DFT results

* Sr3Cu6Ga5 [Immm, orthorhombic]: r²SCAN volume per atom 19.0 Å³ per atom
* ZrTaMo2 [Imm2, orthorhombic]: r²SCAN bare conduction-electron plasma energy Ep 5.73 eV, minimum Drude plasma frequency over polarization directions 4.93 eV, energy of the lowest-lying plasmon 13.55 eV, negative of the ratio of the real to the imaginary part of the permittivity at 633 nm 0.03, solar absorptance of an opaque sample 36 %, T_vis of a 10 nm film 17 %